Computed values

1. VN [P-6m2], Ga migration by the interstitial mechanism: RPBE on r²SCAN geometries (remark: not checked against measurements) migration barrier in all three dimensions 1.61 eV, dissolution energy of Ga at the rate-limiting saddle point (reference: bulk gallium) 12.05 eV
2. AuAl2 [Fm-3m], Ta migration by the vacancy mechanism, on Al's site, paired with a vacancy of Al: r2SCAN (remark: not checked against measurements; activation energies built on it missed their lab check) migration barrier in all three dimensions 1.58 eV, highest transition-state energy among the impurity hops, referenced to the ground-state impurity–vacancy complex 1.58 eV
3. zinc-blende indium phosphide [F-43m], gallium hopping between interstitial positions, path: the lowest for long-range travel, charge +1: PBEsol migration barrier 1.11 eV
4. TiSi2 [Cmcm], Ag migration by the interstitial mechanism, axes a < c < b: r2SCAN (remark: not checked against measurements) Em in the (010) plane 1.59 eV, upper bound on the barrier to 3D long-range migration, Em 2.50 eV, dissolution energy of Ag at the rate-limiting saddle point (reference: bulk silver) 6.32 eV
5. RuTi [Pm-3m], osmium diffusion by exchange with a vacancy, on Ru's site, paired with a vacancy of Ru: RPBE on r²SCAN geometries (remark: not checked against measurements; activation energies built on it missed their lab check) migration barrier in all three dimensions 4.78 eV, highest transition-state energy among the impurity hops, referenced to the ground-state impurity–vacancy complex 4.78 eV
6. dimolybdenum carbide [Pbcn], titanium hopping between interstitial positions, axes a < c < b: optB86b-vdW on r²SCAN geometries (remark: not checked against measurements) diffusion barrier along [001] 1.00 eV, migration barrier in all three dimensions 1.22 eV, dissolution energy of Ti at the rate-limiting saddle point (reference: bulk titanium) 4.94 eV
7. diffusion of the interstitial B along the Σ7 (321)[-111] symmetric tilt grain boundary in CsCl-type NiAl: PBEsol (remark: not checked against measurements) diffusion barrier along [-111] 1.05 eV, diffusion barrier along [1-45] 2.29 eV, lowest-direction migration energy relative to bulk 0.90 eV, migration barrier in the easiest direction minus the bulk's, plus the segregation energy -1.82 eV
8. NiSi2 [Fm-3m], Ag migration by the vacancy mechanism, starting from Ag on Ni's site and a vacancy of Ni, whose lowest pair has Ag moved to Si's site: r2SCAN (remark: not checked against measurements; an upper bound; activation energies built on it missed their lab check) migration barrier in all three dimensions 3.70 eV, highest transition-state energy among the impurity hops, referenced to the ground-state impurity–vacancy complex 3.48 eV
9. niobium carbide [Fm-3m], silicon diffusion by exchange with a vacancy, on C's site, paired with a vacancy of C: HSE06 on r²SCAN geometries (remark: not checked against measurements; a hybrid on so coarse a k-mesh is unreliable in a metal; activation energies built on it missed their lab check) migration barrier in all three dimensions 2.34 eV, highest transition-state energy among the impurity hops, referenced to the ground-state impurity–vacancy complex 2.34 eV
10. Ti2CN [I4_1/amd], antimony hopping between interstitial positions, an ordered alloy: PBEsol on r²SCAN geometries (remark: not checked against measurements) Em in the (001) plane 4.49 eV, upper bound on the barrier to 3D long-range migration, Em 4.51 eV, dissolution energy of Sb at the rate-limiting saddle point (reference: bulk antimony) 15.96 eV, energy cost of the true interstitial over the most stable form, where it replaces a host atom on its site 3.41 eV, direct interstitial hopping barrier (no intermediate substitutional configuration) 1.11 eV
11. zirconium silicate [I4_1/amd], molybdenum hopping between interstitial positions, path: the lowest for long-range travel along one line, charge +2: HSE06 (remark: not checked against measurements) migration barrier 1.09 eV, volume of migration, defined as +∂Em/∂p 3.1 Å³
12. zirconium nitride [Fm-3m], magnesium hopping between interstitial positions: r2SCAN (remark: not checked against measurements) migration barrier in all three dimensions 1.86 eV, dissolution energy of Mg at the rate-limiting saddle point (reference: bulk magnesium) 10.38 eV
13. Pd2Si [P-62m], Re migration by the vacancy mechanism, on Pd's site, paired with a vacancy of Pd: r2SCAN (remark: not checked against measurements; activation energies built on it missed their lab check) diffusion barrier along [001] 1.41 eV, upper bound on the barrier to 3D long-range migration, Em 1.67 eV, highest transition-state energy among the impurity hops, referenced to the ground-state impurity–vacancy complex 1.41 eV
14. Nb2N [P-31m], Mg migration by the interstitial mechanism: r2SCAN (remark: not checked against measurements) Em in the (001) plane 1.46 eV, migration barrier in all three dimensions 1.54 eV, dissolution energy of Mg at the rate-limiting saddle point (reference: bulk magnesium) 8.05 eV
15. diffusion of the pair of substitutional Mn and a vacancy on Si sites along the (114)[1-10] symmetric tilt grain boundary in C11b MoSi2: PBEsol (remark: not checked against measurements; a path might leave an antisite behind) diffusion barrier along [22-1] 5.47 eV, lowest-direction migration energy relative to bulk 1.45 eV, migration barrier in the easiest direction minus the bulk's, plus the segregation energy -2.84 eV
16. Ta [P42/mnm], Ag migration by the interstitial mechanism: RPBE on r²SCAN geometries (remark: not checked against measurements; a lower path may be missing; activation energies built on it missed their lab check) diffusion barrier along [001] 1.08 eV, migration barrier in all three dimensions 1.10 eV